Q: What does LAK give for a (001) slab of YInN2 (I41/amd) (film thickness 7.0 Å)?
A: The E_vac − E_VBM is 3.9 eV.

Q: What does revPBE give for a 2D form of Sb2SeTe2 (biaxially strained in-plane by +0.75%) (remark: doubtful)?
A: The E_vac − E_VBM is 5.4 eV.

Q: What does PBEsol give for the (100) surface of K3AuGe4 (Pmmn) (6.6 Å film)?
A: The E_vac − E_VBM is 2.9 eV.

Q: What does PBE+D3 give for a (11-20) slab of LiCAF (LiCaAlF6) (P312) (film thickness 10.0 Å)?
A: The E_vac − E_VBM is 8.6 eV.